Calculated properties

TaNb6Ag (Pm-3)
functional: r²SCAN+SOC
remark: doubtful: the average over energy may be far from the value at the Fermi level itself, and can even change the other way
electronic DOS in a window of about ±0.2 eV centered on the Fermi energy: 1.312 states/eV per atom

rhombohedral PtTe (No. 166), -1.2% [1-100] uniaxial strain
functional: r²SCAN+D3(BJ)
electronic DOS in a window of about ±0.2 eV centered on the Fermi energy: 0.443 states/eV per atom
average band velocity magnitude at E_F: 8.266 10⁵ m/s
strain-induced change in total energy: 0.875 meV per atom
uniaxial stress (+ tensile, − compressive): -1.042 GPa

tetragonal Zr2TaIr (No. 131), at the lattice parameters of Ti2TaIr
functional: hybrid DFT (HSE06)
electronic DOS in a window of about ±0.2 eV centered on the Fermi energy: 0.630 states/eV per atom

hexagonal Mo3AsP2 (No. 187)
functional: r²SCAN+SOC
electronic DOS in a window of about ±0.2 eV centered on the Fermi energy: 0.409 states/eV per atom

tetragonal YCuAu2 (No. 123)
functional: DFT (r2SCAN)
electronic DOS in a window of about ±0.2 eV centered on the Fermi energy: 0.532 states/eV per atom
average band velocity magnitude at E_F: 6.478 10⁵ m/s

WAu (Cmme), on the lattice of NbAu
functional: mBEEF
electronic DOS in a window of about ±0.2 eV centered on the Fermi energy: 0.661 states/eV per atom
average band velocity magnitude at E_F: 5.423 10⁵ m/s

cubic Ca2CuSi (No. 225)
functional: hybrid DFT (HSE06)
electronic DOS in a window of about ±0.2 eV centered on the Fermi energy: 0.355 states/eV per atom
average band velocity magnitude at E_F: 6.053 10⁵ m/s
Voigt–Reuss–Hill shear modulus: 24.30 GPa
E_VRH: 62.14 GPa
c11: 60.68 GPa
c12: 39.88 GPa

monoclinic PtPdSe4 (No. 12)
functional: HISS
electronic DOS in a window of about ±0.2 eV centered on the Fermi energy: 0.189 states/eV per atom